Calculated properties

When a (021)-oriented Ca₂Pd₂Sb surface (C2/c) is calculated with r2SCAN meta-GGA, the E_vac − E_F is 3.39 eV. When the (103) surface of Zr4CuAl (P4/mmm) is calculated with r2SCAN meta-GGA, the E_vac − E_F is 4.08 eV. When the (321) surface of Mo3Ir (Pm-3n) is calculated with DFT (PBEsol), the E_vac − E_F is 4.39 eV. We ran r2SCAN meta-GGA on a (001)-oriented MgTi₂Rh₃ surface (P4/mmm) (alternate slab termination) and found that its E_vac − E_F is 3.35 eV. When a (101̄)-oriented Sc₆Se₅ surface (C2/m) is calculated with r2SCAN meta-GGA, the E_vac − E_F is 3.13 eV. When a (100)-oriented Hf₂ZrAs surface (Cmcm) is calculated with r2SCAN meta-GGA, the E_vac − E_F is 3.41 eV. We ran r2SCAN meta-GGA on a (211)-oriented L12 Ni₃In surface and found that its E_vac − E_F is 4.41 eV. We ran r2SCAN meta-GGA on the (111) surface of B2 YZn (Pm-3m) and found that its E_vac − E_F is 3.21 eV. When a (100)-oriented Sc₃AlC₄ surface (Immm) is calculated with r2SCAN meta-GGA, the E_vac − E_F is 3.71 eV. When a (112̄0)-oriented Ta₂V₃Os surface (R3̄m) is calculated with r2SCAN meta-GGA, the E_vac − E_F is 3.94 eV. We ran r2SCAN meta-GGA on a (110)-oriented L12 Pt₃Ga surface and found that its E_vac − E_F is 5.05 eV. We ran r2SCAN meta-GGA on a (130)-oriented ErSiH surface (Cmcm) and found that its E_vac − E_F is 3.88 eV. When a (010)-oriented NiGeSb surface (P2₁/c) (spin-paired calculation) is calculated with r²SCAN+rVV10, the E_vac − E_F is 4.66 eV. We ran r2SCAN meta-GGA on a (001)-oriented GdMg₂Ru surface (Cmcm) and found that its E_vac − E_F is 3.46 eV. We ran r2SCAN meta-GGA on a (011̄1)-oriented Hf₂C surface (P3̄m1) and found that its E_vac − E_F is 3.91 eV. We ran r²SCAN+rVV10 on the (100) surface of ZrTi2Ge (P42/n) and found that its E_vac − E_F is 3.86 eV. We ran DFT (PBEsol) on a (213)-oriented Sc₂TiPt₃ surface (P4/mmm) and found that its E_vac − E_F is 3.67 eV. We ran r2SCAN meta-GGA on a (001)-oriented NaRh₄As₃ surface (P4/mmm) and found that its E_vac − E_F is 2.73 eV. We ran DFT (PBEsol) on a (201)-oriented Ti₃Ge₂ surface (P4/mbm) and found that its E_vac − E_F is 4.43 eV. We ran r2SCAN meta-GGA on a (110)-oriented TaMn₂B₄ surface (Immm) and found that its E_vac − E_F is 4.48 eV. When the (211) surface of Dy3InN (Pm-3m) is calculated with r2SCAN meta-GGA, the E_vac − E_F is 2.91 eV. We ran r2SCAN meta-GGA on a (101̄0)-oriented InMo₃Te₃ surface (P6₃/m) and found that its E_vac − E_F is 3.99 eV. We ran r2SCAN meta-GGA on the (10-12) surface of LiPdSb (P63/mmc) and found that its E_vac − E_F is 4.31 eV. When the (310) surface of Ti3ON3 (I-43m) is calculated with r2SCAN meta-GGA, the E_vac − E_F is 3.77 eV.